Simulation summary

DFT-LDA run on monoclinic Ga2HgSe2 (space group C2/m), (010) surface, 3.7 Å film (remark: doubtful: it includes the strain energy of another functional's geometry) finished: surface energy γ = 0.57 J/m2
r2SCAN meta-GGA run on tetragonal Rh2LaB2N (space group I4/mmm), (100) surface, 9.7 Å film finished: surface energy γ = 1.99 J/m2
DFT-LDA run on TlSe-type In0.5Ga0.5Te, (100) surface, 16.5 Å film (remark: doubtful: it includes the strain energy of another functional's geometry) finished: surface energy γ = 0.26 J/m2
HSE06 hybrid DFT run on tetragonal Sn2BeMgAs4 (space group I-4), (100) surface, 8.7 Å film finished: surface energy γ = 0.83 J/m2
HISS+SOC run on tetragonal Sc2Sb (space group P4/nmm), (101) surface, 14.7 Å film (remark: doubtful: it includes the strain energy of another functional's geometry) finished: surface energy γ = 1.54 J/m2
DFT (PBEsol) run on monoclinic AcHO2 (space group P21/m), (100) surface, 13.0 Å film finished: surface energy γ = 0.52 J/m2
DFT-LDA run on trigonal In3Sb2 (space group P-3m1), (10-10) surface, 12.7 Å film (remark: doubtful: it includes the strain energy of another functional's geometry) finished: surface energy γ = 0.61 J/m2
HSE12s run on YScRhPt (space group P4mm), (110) surface, 7.0 Å film (remark: doubtful: it includes the strain energy of another functional's geometry) finished: surface energy γ = 1.26 J/m2
r2SCAN+D3(BJ) run on VMo11 (space group Immm), (001) surface, 19.8 Å film finished: surface energy γ = 3.53 J/m2
PET-MAD-S 1.6+D3(BJ) (machine-learned potential) run on cubic Zn2IrTa (space group F-43m), (110) surface, 13.1 Å film (remark: doubtful: the cells may differ in a second way, such as a distortion that only some of them made, so their differences needn't come from the stated change) finished: surface energy γ = 1.89 J/m2
PET-OMAD-S (machine-learned potential) run on tetragonal Au4HfSc (space group P4/mmm), (110) surface, 7.5 Å film finished: surface energy γ = 1.25 J/m2
HSE06 hybrid DFT run on orthorhombic VK2Cl3F (space group Immm), (010) surface, 7.3 Å film (remark: not the ground state) finished: surface energy γ = 0.28 J/m2
EAM (force field) run on tetragonal AlCu3Ni4 (space group I4/mmm), (100) surface, 9.0 Å film finished: surface energy γ = 1.59 J/m2
r2SCAN meta-GGA run on tetragonal NiPdCo3Fe5 (space group P4mm), (110) surface, 7.6 Å film finished: surface energy γ = 2.21 J/m2
DFT-LDA run on monoclinic Zr3Fe2Si4 (space group C2/m), (010) surface, 3.9 Å film (remark: doubtful: it includes the strain energy of another functional's geometry) finished: surface energy γ = 2.47 J/m2
r2SCAN meta-GGA run on monoclinic SnSc5Te5 (space group C2/m), (010) surface, 8.7 Å film finished: surface energy γ = 0.44 J/m2
DFT (PBEsol) run on tetragonal InAg2BaSe4 (space group I-42m), (100) surface, 10.8 Å film finished: surface energy γ = 0.39 J/m2
DFT (PBEsol) run on cubic uranium dodecaboride (space group Fm-3m), (001) surface, 11.1 Å film finished: surface energy γ = 4.17 J/m2
r2SCAN meta-GGA run on Fe2Ir (space group C2/m), (001) surface, 11.7 Å film finished: surface energy γ = 2.62 J/m2
DFT (PBEsol) run on CaPdSeO6 (space group P312), (11-20) surface, 10.0 Å film finished: surface energy γ = 1.38 J/m2
DFT (PBEsol) run on orthorhombic Zn2Lu (space group Imma), (110) surface, 5.5 Å film finished: surface energy γ = 1.61 J/m2
SOGGA run on tetragonal AgY5 (space group P4/mmm), (101) surface, 13.6 Å film (remark: doubtful: it includes the strain energy of another functional's geometry) finished: surface energy γ = 1.25 J/m2
HSE06 hybrid DFT run on LaTi2Ga4 (space group I4/mmm), (100) surface, 3.4 Å film (remark: doubtful: it includes the strain energy of another functional's geometry) finished: surface energy γ = 1.61 J/m2
DFT-LDA run on CoNi2Sn4 (space group C2/m), (110) surface, 7.6 Å film (remark: doubtful: it includes the strain energy of another functional's geometry) finished: surface energy γ = 1.41 J/m2